HSE gives Nb on W's site beside C on Se's site in free-standing monolayer 2H-WSe2 (remark: not checked against measurements) a pairing energy (positive if bound) for neutral pair from neutral constituents of 0.00 eV. rev-vdW-DF2 predicts that Cl on S's site beside Cl on S's site across the layer in free-standing monolayer 2H-WS2 (remark: not checked against measurements) has a pairing energy (positive if bound) for neutral pair from neutral constituents of 0.52 eV.